DFT results

Task: estimate the r2SCAN with HSE06 band edges result for Li on Be's site in Ag2BeSiSe4 (I-4).
Answer: unpaired electron number in the q = 0 state 1 and unpaired electron number in the q = -1 state 0.00

Q: What does HSE06 give for a pair made of Cl on the O site and Cl on the O site in monoclinic gallium sesquioxide?
A: The E_bind (positive means attraction) for Cl_O[+] + Cl_O[+] → (Cl_O-Cl_O)[2+] is -0.33 eV.

Q: What does r2SCAN give for a (101̄0) slab of scandium trialuminide (P6₃/mmc, #194) (outermost layer 2 Al, subsurface Sc₂Al₂)?
A: The work function φ is 4.09 eV.

Q: What does r2SCAN+rVV10 with HSE06 band edges give for F on the S site in GeAsS (Pnna, #52) (remark: further charges may be stable)?
A: The ZPL energy for hole capture by the -1 charge state is 1.34 eV, the relaxation energy for hole capture in charge state -1 is 0.66 eV, the average vibrational quantum for hole capture by a center of charge -1 is 11 meV, the Huang–Rhys factor (lower bound) for hole capture in the -1 charge state is 58.3, the classical barrier ΔEb for non-radiative hole capture in the -1 charge state is 0.17 eV and the peak emission energy Eem for hole capture at charge -1 (if radiative) is 0.68 eV.

Task: estimate the r2SCAN+rVV10 with HSE06 band edges result for a Se vacancy in TlCuThSe₃ (Cmcm, #63) (site 8f at 0 0.37 0.57) (remark: further charges may be stable).
Answer: ZPL energy for hole capture by the 0 charge state 1.18 eV, relaxation energy for hole capture in charge state 0 0.58 eV, average vibrational quantum for hole capture by a center of charge 0 13 meV, Huang–Rhys factor (lower bound) for hole capture in the 0 charge state 45.4, classical barrier ΔEb for non-radiative hole capture in the 0 charge state 0.16 eV and peak emission energy Eem for hole capture at charge 0 (if radiative) 0.61 eV

Task: estimate the HSE06 result for the (110) surface of antifluorite Rb2O (Fm-3m) (ending in half a plane of Rb2O over Rb2O, from the bulk band edges).
Answer: electron affinity -0.11 eV

Task: estimate the HSE06 result for a (100) slab of double perovskite Sr₂CoNbO₆ (Fm3̄m, #225) (outermost layer Sr₂O₂, subsurface CoNbO₄, from the bulk band edges).
Answer: electron affinity 1.05 eV

Task: estimate the r2SCAN result for a (001) slab of YMnRuSi₂ (I4̄m2, #119) (outermost layer a half-occupied layer of Y, subsurface Si).
Answer: γ_surf 2.00 J/m2